DFT results

| Crystal | Space group | System | Theory | Remark | Result |
|---|---|---|---|---|---|
| MgSn5O6 | P4mm | - | HSE06@PBE | - | calculated lowest direct bandgap 2.102 eV |
| Tl3PoF | Pm-3m | - | mBEEF | - | volume 31 Å^3/atom |
| orthorhombic Mo1 Nb1 W5 | Fmm2 | biaxially strained by -2% in the (010) plane | PET-OMat-S (machine-learned potential) | - | volume 16 Å^3/atom |
| triclinic C6H2B2Cl2O4 | P-1 | under an applied pressure of 4 GPa | r²SCAN+D3(BJ) | - | longest B bond length in the first coordination shell 1.378 Å; volume strain ε_V -16.82 % |
| monoclinic ordered CdSnS1.5Te0.5 | Cm | in the unit cell of Pb2Sn2S3Te | PBEsol | - | direction-averaged hole mass m_h (harmonic mean) 0.301 m_e; median photon energy hν for optical transitions 2.504 eV |
| orthorhombic ordered CaGa3Si0.5Ge0.5 | Amm2 | - | LDA | - | volume 19 Å^3/atom |
| rhombohedral Co4 Ga3 Pb1 | R-3m | - | MACE-MPA-0 (machine-learned potential) | - | bulk elastic modulus 111 GPa |
| K3Ba6SbAs2O3 | C2/m | - | r2SCAN | - | electron effective mass m* 0.22 m_e |
| tetragonal Fe1 Ga3 La1 | I4mm | - | PET-OMat-S (machine-learned potential) | doubtful: it relaxed to a cell whose proportions differ from the given one's by over 8% | stiffness matrix element C44 31.67 GPa; Poisson's ratio (Voigt–Reuss–Hill average) 0.342; polycrystalline longitudinal sound velocity 3.783 km/s; transverse elastic wave velocity in the polycrystal 1.854 km/s; θ_D from the mean sound velocity 230.0 K |
| orthorhombic Au1 Bi3 In3 | Fmm2 | in the unit cell of CuIn3Bi3 | vdW-DF2 | - | calculated bandgap energy 0.0 eV |
| rhombohedral F6 Pd1 Sn1 | R-3m | - | vdW-DF-C09 | - | ΔE_f -1.8 eV per atom |
| CuNiS2 | P63/mmc | - | MACE-MPA-0 (machine-learned potential) | - | volume 17 Å^3/atom |
| ZnBeSeTe | P3m1 | - | HSE06 | - | lattice constant a 4.003 Å; cell length c 19.73 Å; crystal density 5.111 g/cm3; mean nearest-neighbor separation 2.400 Å |
| B1 aluminum nitride | - | uniaxial strain ε = -1% along [110] | PBEsol | - | electron effective mass m* 0.39 m_e |
| cubic Co1 Cu2 Sn1 | F-43m | in the unit cell of Au2CoSn | r2SCAN | - | D(E) averaged from about 0.2 eV below to about 0.2 eV above E_F 0.321 states/eV per atom; average v_F 8.294 10⁵ m/s; spin polarization near E_F -22.24 %; largest local spin magnetic moment μ_spin 1.985 Bohr magnetons |
| hexagonal Sn1 Y1 Zn1 | P63/mmc | - | HSE06 | - | D(E) averaged from about 0.2 eV below to about 0.2 eV above E_F 0.410 states/eV per atom |